Simulation summary

Calculations on AlB2-type NbB2 in #191 with DFT (r2SCAN) yield a lattice constant a of 3.103 Å, a lattice constant c of 3.319 Å, a density of 6.871 g/cm³, a mean distance to the nearest neighbour of 2.008 Å, a shortest distance from B to its first shell of neighbours of 1.792 Å and a longest distance from B to its first shell of neighbours of 1.792 Å. Experiment gives NbB2 (P6/mmm) a = 3.086, c = 3.318 Å (AlB2 type) and a density of 6.97 g/cm³ (hexagonal).
Calculations on Hf4AlC3 in #194 with DFT (r2SCAN) yield a lattice constant a of 3.281 Å, a lattice constant c of 24.89 Å, a density of 11.12 g/cm³, a mean distance to the nearest neighbour of 2.347 Å, a shortest distance from C to its first shell of neighbours of 2.223 Å and a longest distance from C to its first shell of neighbours of 2.377 Å.
Calculations on CdOsBr6 in #148 with DFT (LDA) yield a calculated band gap of 0.00 eV.
Calculations on Ba2SnWS6 in #31 with DFT-PBEsol yield a volume of 24.8 Å³ per atom.
Calculations on Ti8Ge in #139 with PET-MAD-S 1.6 (machine-learned potential) yield a volume of 16.7 Å³ per atom.
Calculations on Co4Ga3Sn in #123 (-1.5% strain applied along the [100] axis) with DFT (r2SCAN) yield a density of states within about 0.2 eV of the Fermi level of 0.506 states/eV per atom, an energy relative to the unstrained cell of 1.913 meV/atom and a uniaxial stress, positive in tension of -3.277 GPa.
Calculations on InGaPSb in #47 with hybrid DFT (HSE06) yield a density of states within about 0.2 eV of the Fermi level of 0.386 states/eV per atom and a mean Fermi velocity of 10.13 10⁵ m/s.
With MACE-MPA-0 (machine-learned potential), we obtain for Sc4PdPt2Ga in #166 a volume of 18.2 Å³ per atom.
With RPA@r2SCAN, we obtain for Li2PbCrO4 in I-42m a formation energy of -1.86 eV per atom.
Calculations on Pb3CdS4 in #166 with PET-OMAD-S (machine-learned potential) yield a shear modulus (Hill average) of 23.52 GPa, a Young's modulus (Hill average) of 62.34 GPa, an elastic constant C11 of 84.82 GPa, an elastic constant C12 of 44.70 GPa, an elastic constant C13 of 47.96 GPa and an elastic constant C33 of 84.90 GPa.
Calculations on KLiCdSe2 in #12 with hybrid DFT (HSE06) yield a calculated smallest direct gap of 2.430 eV and a hole mass (harmonic mean over directions) of 0.636 m_e.
With MS-B86bl, we obtain for Ru5Ni3 in #229 (remark: doubtful: it includes the strain energy of another functional's geometry) a formation energy of 0.38 eV per atom.